{"formula": "Hg2SiS4", "sg": "I-4", "case": "P on S's site", "xc": "the study of a defect (r2SCAN+rVV10, against HSE06's band edges)", "defect formation energy at mid-gap under the most favorable growth conditions [eV]": 1.16}
{"formula": "GaN", "case": "substitutional Pd impurity at the Ga site", "xc": "the study of a defect (r2SCAN, against HSE06's band edges)", "defect formation energy at mid-gap under the most favorable growth conditions [eV]": 5.98}